Calculated properties

formula; space group; system; functional; remark; result
1T-ZrTe2; P-3m1; -; HSE06+D3(BJ); -; N(E) within ~0.2 eV of E_F 0.135 states/eV per atom
Ge3Si4C3; R3m, rhombohedral; +3% strain applied along the [11-20] axis; rMS-RPBEl; -; N(E) within ~0.2 eV of E_F 0.117 states/eV per atom
Ni2AgCu5; C2/m, monoclinic; +3% strain applied along the [001] axis; PBEsol; -; "N(E) within ~0.2 eV of E_F 0.559 states/eV per atom; largest on-site spin moment 0.000 μ_B; E_strain 5.338 meV atom⁻¹; longitudinal stress in uniaxial tension (+) or compression (−) 4.950 GPa"
Fe6BGe2; P-62m, hexagonal; -; AM05; -; "N(E) within ~0.2 eV of E_F 0.526 states/eV per atom; spin polarization near the Fermi level -37.96 %; largest on-site spin moment 2.172 μ_B"
GeSeTe; Immm, orthorhombic; P = 4.5 GPa; HSE06+D3(BJ); -; N(E) within ~0.2 eV of E_F 0.124 states/eV per atom
VB3; R-3m; -; TM; -; N(E) within ~0.2 eV of E_F 0.156 states/eV per atom
SrIr2O6; P-31m; +1.5% uniaxial strain along [0001]; PBEsol; -; "N(E) within ~0.2 eV of E_F 0.785 states/eV per atom; spin polarization near the Fermi level 19.90 %; largest on-site spin moment 0.429 μ_B; E_strain 0.293 meV atom⁻¹; longitudinal stress in uniaxial tension (+) or compression (−) 0.849 GPa"
TiMoReTe6; P3m1, trigonal; -; r2SCAN+rVV10; doubtful; N(E) within ~0.2 eV of E_F 0.364 states/eV per atom